First-principles data

We ran r²SCAN on TiPd3Si3 [C2/c] and found that its magnetization M is 0.00 μB/atom.
When Ba3NiTe4 [Pmmm] is calculated with r²SCAN (remark: the magnetic order is undecided), the magnetization M is 0.07 μB/atom.
When ZrO2 [Pbcn] is calculated with r²SCAN, the magnetization M is 0.00 μB/atom.
When Mn2Co3Ir [P3m1] is calculated with r²SCAN, the magnetization M is 2.30 μB/atom.
We ran r²SCAN+rVV10 on Ru3As2 [P2/m] and found that its magnetization M is 0.00 μB/atom.
We ran HSE06 on Li3MnO4 [Pmn21] and found that its magnetization M is 0.00 μB/atom.
We ran r²SCAN on Ag3GaSiO5 [P21/c] and found that its magnetization M is 0.00 μB/atom.
We ran r²SCAN on CaCu4O3 [I4/mmm] (remark: the magnetic order is undecided) and found that its magnetization M is 0.00 μB/atom.
When Mg4Mn3Ga3 [R3] is calculated with r²SCAN, the magnetization M is 0.29 μB/atom.
When TiSnWO7 [P-1] is calculated with r²SCAN+rVV10, the magnetization M is 0.00 μB/atom.
When tetragonal Mo2B [I4/mcm] is calculated with r²SCAN, the magnetization M is 0.00 μB/atom.
We ran r²SCAN+U on SrFe4V2O12 [R3m] and found that its magnetization M is 0.00 μB/atom.